Computed values

Crystal  Symmetry  Case  Method  Result  observed
hexagonal tantalum diboride  -  -  r²SCAN  density 12.30 g/cm³; energy above competing phases 65 meV/atom; cohesive energy 7.46 eV/atom; states at Fermi level 0.31 per eV per atom  density = 12.54 g/cm³ (hexagonal, theoretical density from lattice), cohesive energy = 7.37 eV per atom (hexagonal, atomization energy from thermochemical data at 298 K)
NaNiCoO4  P2/m  no spin  r2SCAN+U+rVV10  density 4.68 g/cm³  -